Calculated properties

crystal  symmetry  system  method  electron affinity (EA) [eV]
SrPS4  P-1, #2  (001) surface plane, 14.9 Å thick film  r2SCAN+rVV10  3.61